DFT results

* Pb2SnS2Te (#156): DFT-r2SCAN volume per atom 29 Å³ per atom